Simulation summary

## Ir₂PdNi [R3̄m]
MACE-MPA-0 (machine-learned potential) results
bulk modulus B: 286 GPa

## MoW2VSe5Te3 [Pm]
rev-vdW-DF2 results
average volume per atom: 22.4 Å^3/atom

## Zr₂AuGe₂ [P4/mbm], scandium on the zirconium site, 1 in 12
r2SCAN meta-GGA results
electronic density of states near the Fermi level (within about 0.4 eV): 0.374 states/eV per atom

## HfTaNiSi2 [C2/m]
r2SCAN+rVV10 results
remark: doubtful: it includes the strain energy of another functional's geometry
formation energy: -0.79 eV/atom

## MgYPd [P6̄2m]
DFT (PBEsol) results
formation energy: -0.67 eV/atom

## RuPt₈ [I4/mmm], (110)-oriented surface, 11.7 Å film
HSE06 hybrid DFT results
electronic density of states near the Fermi level (within about 0.2 eV): 1.069 states/eV per atom

## SrZnC₂N₄ [P2₁/m], selenium on the nitrogen site (site 2 of 3), 1 in 16
DFT-LDA results
total spin moment per cell: 0.999 Bohr magnetons
maximum site-projected spin moment: 0.247 Bohr magnetons

## Fe₈Sn [I4/mmm], (001)-oriented surface, 7.1 Å film
HSE06 hybrid DFT results
remark: doubtful: it includes the strain energy of another functional's geometry
surface energy γ: -0.16 J/m²